Calculated properties

| Compound | Case | Theory | Remark | 139La isotropic hyperfine interaction at the main spin-bearing atom, charge state -1 [MHz] |
|---|---|---|---|---|
| V_O defect in the interface region of a-La₂O₃ on a-SiO₂ | distance to interface 2 = 4.0 Å, in a-La₂O₃, La coordination number 4 | HSE06 hybrid DFT | one site in one model; this method missed its lab check | 426.5 |